Simulation summary

| crystal | symmetry | system | functional | electron affinity [eV] |
|---|---|---|---|---|
| (01-12) CaBi<sub>2</sub>PdO<sub>6</sub> surface | R3 | O-terminated, with O and 2 Bi beneath, from the bulk band edges | HSE | 3.07 |
| banalsite (Na<sub>2</sub>BaAl<sub>4</sub>Si<sub>4</sub>O<sub>16</sub>) | Iba2 | (100)-oriented surface, terminated by O (out of AlO<sub>3</sub>), with Si, AlO<sub>2</sub> (out of AlO<sub>3</sub>) and 2 O beneath, from the bulk band edges | HSE | 2.60 |